DFT results

Compound; Case; Theory; Remark; Lowest principal component of the activation elastic dipole tensor, transition state minus the orientation average of the ground state (positive if the crystal expands) [eV]; Middle principal value of the elastic dipole difference between the transition state and the orientational average of the ground state, positive for expansion [eV]; Maximum eigenvalue of the elastic dipole difference P_saddle − ⟨Pgs⟩, with ⟨ ⟩ the average over orientations (positive = expansive) [eV]
m-HfO2; diffusion of Hf-site Zr via Hf vacancies, path: the lowest for long-range travel along one line, charge -4; hybrid DFT (HSE06); "a rival form or path lies close; not checked against measurements"; -15.1; 2.5; 8.1